Calculated properties

TASK run on near-interface As vacancy at Al2O3 on As-terminated GaAs(001), 6.5 Å into the GaAs from interface 1, the upper As-terminated (001) face of GaAs against Al2O3, at a site bonded to 4 Ga (remark: one site in one model; a metastable level in HSE06; not converged with the cell's size; the same calculation in HSE06 missed its lab check) finished: energy of the 0/-1 transition level relative to the valence-band edge of GaAs = 0.64 eV
TASK run on As vacancy in the interfacial region between HfO2 and the Ga-terminated GaAs(001) substrate, 7.6 Å into the GaAs from interface 1, the upper cation-terminated (001) face of GaAs against HfO2, site bonded to 4 Ga (remark: one site in one model; the same calculation in HSE06 missed its lab check) finished: energy of the +1/-1 transition level relative to the valence-band edge of GaAs = 0.49 eV